Simulation summary

Calculations on gaseous InH2(OEt) with PBE0-D3(BJ) yield a shortest In-H distance, centre to ligand of 1.704 Å, a d_max(In-H), center to ligand of 1.715 Å, a R(In-O), central atom-ligand of 1.989 Å, an intrinsic atomic orbital charge on the central In of 0.84 e and a net Bader charge on the In center of 1.32 e.